When the band of the symmetric Mo-C stretch of C bonded to three Mo, O and Ru (mixed with the skeletal bend at C bonded to three Mo, O and Ru; symmetric Ru-C stretch of C bonded to three Mo, O and Ru; the higher in wavenumber of 2 such; one mode per cell) at the reacting site after the step Ru(dmbd)(CO)3 → Ru(dmbd)(CO)2* + CO* (dmbd = 2,3-dimethylbutadiene) on Mo(110) (clean) (1.1 nm² supercell) is calculated with r2SCAN+rVV10 (remark: not checked against measurements; the product may have lower forms), the IR intensity per cell from the dynamic dipole normal to the surface is 15 km/mol.

We ran DFT (PBEsol) on the band of the O-H stretch of hydrogen-bonded OH bonded to Hf and Si (one mode per cell) at the reacting site before the step O-HfCl3* + tBuOH → O-HfCl2(OtBu)* + HCl (earlier: HfCl4 binds at O-H and loses Cl as HCl) on α-cristobalite SiO2(101) slab bearing 4.9 single silanols (≡Si-OH) per square nanometer of surface (1.6 nm² supercell) (remark: not checked against measurements; rough, from few k-points) and found that its absolute IR intensity A per cell (E ∥ surface, both directions summed) is 920 km/mol.